compound & space group & system & theory & formation enthalpy [eV per atom] \\
\hline
Mg$_{2}$ZnCdTe$_{4}$ & No. 115 & superlattice, 2/2 stacking & DFT (PBEsol) & -0.6 \\